Simulation summary

Q: What does RPBE ΔSCF on r2SCAN+rVV10 geometries give for a surface Ru atom (bonded to 6 Al and 4 Ru, and to 2 C and Co of the adsorbate; 0.1 Å above the adsorbate-free surface's top heavy atom) beside reacted dicobalt hexacarbonyl tert-butylacetylene (split into C10H9Co2O4 (on Al and Ru), 2 × CO (on Ru) and H (on Ru)) on bare RuAl(110) surface (coverage 1.00 per nm²) (remark: its lab check passed, but had no case like this; its calibration, in a metal, may not carry over; other products may be lower)?
A: The Fermi-referenced Ru 3d5/2 XPS binding energy calibrated to a single measured peak is 279.39 eV.

Q: What does rev-vdW-DF2//r2SCAN+rVV10 give for (1,3-cyclohexadiene)(p-cymene)ruthenium adsorbed on bare W(110) (1.13 nm² cell) (remark: this method missed its lab check on desorption; crowded by its periodic images; the adsorbed molecule has a nearly broken bond)?
A: The molecular adsorption energy, E(surface + molecule) − E(surface) − E(molecule) is -4.02 eV.

Task: estimate the optB88-vdW//r2SCAN+rVV10 result for tricarbonyl(1,3-cyclohexadiene)ruthenium adsorbed on a full inhibitor layer of aniline (bound by aniline → C6H6N* + ½ H2; 1.9 per nm²), less one molecule per cell, on bare (0001) face of ruthenium (1.57 nm² cell) (remark: not checked against measurements).
Answer: molecular adsorption energy, E(surface + molecule) − E(surface) − E(molecule) -3.60 eV

Task: estimate the one-shot HSE06 on r2SCAN+rVV10 orbitals and geometries result for an unsupported 6-cation-layer HfO2 (110) slab cleaved from the tetragonal P42/nmc phase (indexed on a 3.6 × 3.6 × 5.2 Å cell, with 1 H2O taken up on each face per 26 Å² cell) (remark: not checked against measurements; it may have no barrier to the lower form; sensitive to the arrangement of H; only metastable; the k-mesh can miss a band edge).
Answer: EEA from the bulk CB edge on the high-vacuum-level side of the film 1.70 eV and electron affinity (EA) based on the bulk conduction band edge, on the side where the vacuum level is lower 1.67 eV

Q: What does r2SCAN ΔSCF on r2SCAN+rVV10 geometries give for a Cl atom (in AlCl2; bonded to Al; accepting an H bond from O) of reacted AlCl3 (split into AlCl2 (on O) and Cl (on Si)) on dried amorphous SiO2, with strained, exposed Si and 1.4 free OH per nm² (coverage 0.69 per nm²) (remark: not checked against measurements; one small patch, and a learned potential made the glass; the surface is metastable, as it has a lower form; other products may be lower)?
A: The ΔEB(Cl 2p3/2) relative to Al-bonded Cl in AlCl3 gas is -1.30 eV, the initial-state component of the Cl 2p3/2 binding energy shift with respect to Cl bound to Al in gaseous AlCl3 is -0.51 eV and the final-state component ΔE_final of the Cl 2p3/2 shift from Cl bonded to Al in AlCl3 gas is -0.79 eV.

Task: estimate the rev-vdW-DF2 result for an ordered monolayer of the silanetriol C18H40O3Si (O-H* + R-Si(OH)3 → O-Si(OH)2R* + H2O, R = octadecyl) on hydroxyl-terminated α-Al2O3(0001) (bridging OH, 15.3 nm⁻²) (5.11 molecules per nm², 1 per cell) (remark: the silanes aren't cross-linked).
Answer: number of gauche defects in the tails 0 per cell, average number of bonds anchoring the adsorbate to the surface 1 per molecule and Si(molecule)–O(surface) bond length 1.66 Å

Q: What does r2SCAN + Landauer transport give for the θ-CuAl2/H/θ-CuAl2 stack ((110) leads, Al-terminated bottom lead, Al2-terminated top lead, 8.2 H atoms/nm²) (listed from the bottom up, close-packed rows parallel) (remark: this method missed its lab check on sharp joins of pure metals; an idealized interface)?
A: The RA product is 0.690 fΩ m², the electron reflection coefficient R (mean) is 38.2 % and the conductance per area from the Landauer formula is 0.5534 ×10¹⁵ S/m².

Task: estimate the HSE06 on r2SCAN+rVV10 geometries result for an SnS-type monolayer of GeS (at -2% strain along the armchair axis with the other axis held, relaxed from a polar start) (remark: not checked against measurements).
Answer: valence band edge Ev at the zone centre relative to the vacuum above the top surface -5.486 eV and CBM at 0.78 of Γ→Y vs. vacuum (top surface) -3.141 eV

Task: estimate the r²SCAN result for the 42 Zn atoms in amorphous oxide with a metal composition of In:Ga:Zn = 1:3:6 (defect-free, quenched sample 3) (remark: not checked against measurements; a learned potential made the glass).
Answer: initial-state Zn 1s core-level shift (CLS) from the mean binding energy of all Zn sites, averaged over the 36 with 4 O nearest neighbours -0.02 eV and initial-state Zn 1s core-level shift (CLS) from the mean binding energy of all Zn sites, averaged over the 4 with 5 O nearest neighbours 0.07 eV

Task: estimate the r2SCAN-D4/SMD//B3LYP-D4 result for the aqueous cleavage of the Al-O bond of Al(OH)2(H2O)-OSi(OH)3 (a cluster model of a silicate of Al) by HO2⁻ (keeping its O-O bond) (3 further explicit waters, etchant at 1 mol/L, a path on which the metal first binds the new group) (remark: this method missed its lab check; the change with temperature is unreliable; the metal has fewer neighbors than in many solids, so may react far more easily than its film; the metal may hold too few waters; ωB97M-V's barriers on metals are below measured ones; forms with a further bridge, which can be much lower, were left out).
Answer: log10 of the pseudo-first-order Eyring rate constant per bond in s⁻¹ at 80 °C and 1 mol/L etchant 4.4

Task: estimate the RPBE ΔSCF on r2SCAN+rVV10 geometries result for an O atom (bonded to C, and to Al of the surface; one of 2 alike) of intact adsorbed Cr(CO)6 on bare NiAl(110) (coverage 1.08 per nm²) (remark: not checked against measurements; at best metastable, as a reacted form is lower).
Answer: O 1s XPS chemical shift referenced to O bonded to C in the free Cr(CO)6 molecule after addition of the adsorbate-free surface's work function -3.44 eV

Q: What does PBE0-D3(BJ)//ωB97X-D3(BJ) give for the gas-phase dissociative ionization e⁻ + SiMe(NMe2)3 → Si(NMe2)3 + CH3⁺ + 2 e⁻ (remark: not checked against measurements)?
A: The Eth (thermochemical, 0 K) is 13.76 eV.

Q: What does r2SCAN-D4//ωB97X-D3(BJ) give for the gas-phase dissociative ionization e⁻ + AlMe(tBu) → AlMe⁺ + tBu + 2 e⁻ (remark: not checked against measurements)?
A: The Eth (thermochemical, 0 K) is 8.93 eV.

Task: estimate the r²SCAN result for an O atom (bonded to 1 In, 1 Ga and 1 Zn at 1.84 to 2.12 Å) (the lower in coupling of 2 such) in amorphous oxide with a metal composition of In:Ga:Zn = 2:1:1 (defect-free, quenched sample 5) (remark: such values missed their lab check; a learned potential made the glass).
Answer: nuclear quadrupole coupling constant C_Q of ¹⁷O 4.86 MHz and asymmetry parameter η of the electric field gradient tensor 0.22

Q: What does harmonic transition-state theory on RPBE//rev-vdW-DF2 give for the reaction SiHCl3* → SiCl3* + H* on Mo(111) (remark: it probably has a faster way to split; the saddle is mainly another motion than the bond's breaking; further bonds break past the saddle; the reactant is unbound in this method, so this means little)?
A: The 200 °C forward rate constant, log10(k/s⁻¹) is 12.2, the 300 °C forward rate constant, log10(k/s⁻¹) is 12.3 and the 400 °C forward rate constant, log10(k/s⁻¹) is 12.3.

Task: estimate the harmonic transition-state theory on RPBE//rev-vdW-DF2 result for cleavage of hydrogen from surface-bound CH3NCH2, with CH3NCH and H both staying adsorbed, on CoSi2(111) terminated by silicon.
Answer: 200 °C forward rate constant, log10(k/s⁻¹) 8.4, 300 °C forward rate constant, log10(k/s⁻¹) 9.4, 400 °C forward rate constant, log10(k/s⁻¹) 10.1, log10 of the backward rate constant in site⁻¹ s⁻¹ at 300 °C and unit coverages 5.4 and log₁₀ of the surface reaction probability per collision from the gas phase at 300 °C -4.8

Q: What does ωB97X-D3(BJ) give for the gas-phase oxidative addition RhH(CO)3 + HCl → RhH2Cl(CO)3?
A: The Hirshfeld (stockholder) charge of rhodium in the product is 0.25 e.

Task: estimate the HSE result for F on N's site in wurtzite GaN (P63mc) (charge +1, spin 1/2, about Cs symmetry, nucleus: N with 4 Ga at 1.94 to 1.95 Å, 1.95 Å from the atom with the most spin) (remark: this charge is never the stable one).
Answer: isotropic hyperfine parameter A_iso of ¹⁴N 31.6 MHz, ¹⁴N anisotropic hyperfine constant b (A∥ = a + 2b) 3.23 MHz, ¹⁴N nuclear quadrupole coupling constant -0.13 MHz, ηQ 0.66, N↑ − N↓ in the atom's Voronoi cell 0.072 electrons and s contribution to the site's PAW-sphere spin magnetisation 0.011 electrons

Task: estimate the r2SCAN molecular dynamics result for the recoil ejection of N from the surface of β-Si3N4(0001) with 6.0 F and 6.0 NH per nm² (kick along the outward normal to the N atom, which has 3 N-Si bonds to the surface and lies 1.13 Å below the highest atom, 1.50 nm² cell at 0 K) (remark: not checked against measurements).
Answer: estimated outward kinetic energy of the ejected N atom after a recoil of 14.05 eV 0.22 eV and estimated outward kinetic energy of the ejected N atom after a recoil of 16.61 eV 3.49 eV

Task: estimate the DD-r2SCAN result for a vacancy of Hf in HfZrO4 (Pc) (an ordered alloy, in its lowest form at each charge) (remark: not checked against measurements).
Answer: relaxation volume at charge -2, Fermi level at the top of the valence band 5.5 Å3, relaxation volume at charge -2, Fermi level at the bottom of the conduction band 1.2 Å3, linear strain dependence of the formation energy under in-plane biaxial tension on (001), defect charge -2, Fermi level pinned at the valence band edge 18 meV/% and dE^f/dε under [100] uniaxial tension, charge state -2, EF = EV 87 meV/%

Q: What does r2SCAN-D4//ωB97X-D3(BJ) give for the gas-phase dissociative ionization e⁻ + Co(SiH3)(CO)2 → Co(CO)2⁺ + SiH3 + 2 e⁻ (remark: not checked against measurements; a ground state's spin is unsure)?
A: The Eth (thermochemical, 0 K) is 9.13 eV.

Task: estimate the ωB97M-V//ωB97X-D3(BJ) result for the gas-phase reaction e + VOCl3 → VOCl2 + Cl⁺ + 2e (remark: not checked against measurements; unsure, as CCSD(T) disagrees).
Answer: Eth (thermochemical, 0 K) 16.01 eV

Q: What does RPBE//r2SCAN+rVV10 give for the reaction SiMe3(NMe2) → C5H14NSi* + H* (by C-H scission, with the H going to the surface's Cl; SiMe3(NMe2) = (dimethylamino)trimethylsilane) on Cu(100), with half a layer of Cl in fourfold hollows (c(2×2)) (1.01 nm² cell) (remark: not checked against measurements)?
A: The ΔEr for forming the adsorbed products from the non-interacting reactants, with the surface annealed is 1.32 eV.

Task: estimate the ωB97M-V/C-PCM//B3LYP-D4 result for the aqueous reaction Si(OH)2(CH3)(OSiH3) + HF → CH4 + SiF(OH)2(OSiH3) (undissociated molecules at 1 mol/L in pure water, no explicit solvent) (remark: checked against only a few measurements).
Answer: ΔG at 25 °C -138.0 kJ mol⁻¹